α-W (111)/cubic AlSb (111)B, lattice match 3 / r2SCAN+rVV10 with HSE06 band edges (remark: this method failed a lab check: a barrier's change between two metals on one substrate) / n-SBH 1.31 eV / p-SBH 0.249 eV
rhombohedral La4Ti3O12 (10-14)/cubic ZnSe (100) stack / r2SCAN+rVV10 / work of separation 0.897 J m-2 / minimum atom–atom distance between film and substrate 1.94 Å / interface dipole -1.46 eV
NaCl-type NaH (100) on top of tetragonal Sr4As2O (001), lattice match 2 / r2SCAN+rVV10 with HSE06 band edges / valence-band edge of NaH above that of Sr4As2O -2.11 eV / conduction-band edge of NaH above that of Sr4As2O 1.04 eV
aluminum tantalate (AlTaO4) (space group Pbcn) / DFT-r2SCAN / ρ 7.52 g/cm³ / energy above the lowest-energy combination of other phases -27 meV/atom / cohesive energy per atom 7.03 eV atom⁻¹; vs observed: density 7.47 g/cm³ (alumotantite)
cubic CdTe (110)/rhombohedral RbSmS2 (10-14) stack / r2SCAN+rVV10 / work of separation 0.388 J m-2 / minimum atom–atom distance between film and substrate 2.58 Å / interface dipole 1.04 eV
α-alumina / DFT-r2SCAN / ΔHf -3.31 eV atom⁻¹; vs observed: formation enthalpy -1677 kJ/mol, or -3.476 eV/atom (α)
rock-salt CdO (100)/tetragonal SnO2 (110) stack / r2SCAN+rVV10 / work of separation 1.57 J m-2 / minimum atom–atom distance between film and substrate 2.08 Å / interface dipole -3.14 eV
tetragonal HfSiS (001)/cubic BeS (100) stack / r2SCAN+rVV10 (remark: this method failed a lab check: work of separation) / work of separation 0.778 J m-2